Calculated properties

AlGa<sub>2</sub>P<sub>3</sub> [#156] was studied in GLLB-SC, where its calculated smallest direct gap equals 2.500 eV.
Within evGW@r2SCAN, LaYO<sub>3</sub> (lanthanum yttriate) [#164] (under an applied pressure of 7.5 GPa) is found to have a calculated smallest direct gap of 6.107 eV.